1. GaMg3 in Pm-3m, No. 221: DFT-PBEsol atomic volume 20 Å3/atom
2. CaNiO3 in I4/mcm, (100) surface, 7.6 Å film: DFT-PBEsol (remark: doubtful) WF 6.0 eV
3. (001) Au2GeBi2 surface in P-1, No. 2, 9.0 Å thick film: HSE12s electronic DOS in a window of about ±0.2 eV centered on the Fermi energy 0.391 states/eV per atom
4. ScAgP2Se6, point defect Te_{Se} in a sheet, 1/18 substitution: DFT-HSE06 CBM depth below vacuum 3.6 eV
5. ZrGeO4 in I41/a, Zn substituting for Ge, 1 in 4: LDA+U total magnetic moment per cell 2 Bohr magnetons, maximum spin magnetic moment on a single atom 0.242 Bohr magnetons
6. (110) AgBi3O4Br2 surface in Amm2, No. 38, 7.8 Å thick film: DFT-HSE06 IP 5.9 eV
7. (010) ordered Cd0.25Zn0.75Te surface in Cm, No. 8, 6.5 Å thick film: DFT-r2SCAN surface formation energy 0.3 J/m²
8. Cu3Si in Pm-3m, (311) surface, 9.7 Å film: DFT-r2SCAN surface formation energy 1.5 J/m²
9. (110) Ra2YMoO6 surface in Fm-3m, No. 225, 8.9 Å thick film: DFT-r2SCAN electronic DOS in a window of about ±0.2 eV centered on the Fermi energy 0.508 states/eV per atom
10. ordered Hf0.5Ti1.5Ga in Pmc21, No. 26: DFT-PBEsol electronic DOS in a window of about ±0.4 eV centered on the Fermi energy 1.165 states/eV per atom
11. In3Ga3S2Te4 in Cm, No. 8, isolated sheet, 2-layer slab: r2SCAN+D3(BJ) electron band mass 0.37 m_e
12. ZrS2Br2 in C2/m, No. 12: SevenNet-0+D3(BJ) (machine-learned potential) lowest ω_opt(Γ) (< 0 if imaginary) 51.86 1/cm
13. BaAgHgGa3 in P63/mmc, No. 194: DFT-r2SCAN polycrystalline shear wave velocity 1.778 km s⁻¹, ΘD (elastic) 209.1 K
14. Ti2V6C4AsP3 in Cm, No. 8: DFT-r2SCAN energy relative to the composition-weighted average of TiV3C2P2 and TiV3C2As2 in their P3m1 forms 6.183 meV/atom
15. (100) MgZn2S2Se surface in Imm2, No. 44, 11.7 Å thick film: r2SCAN+D3(BJ)-ATM surface formation energy 0.6 J/m²
16. In3Au2SbP4 in Cm, No. 8: MACE-MPA-0 (machine-learned potential) atomic volume 21 Å3/atom